Q: What does DFT-PBEsol give for wurtzite boron phosphide [P63mc] (P = 6 GPa)?
A: The change in volume is -3.263 %.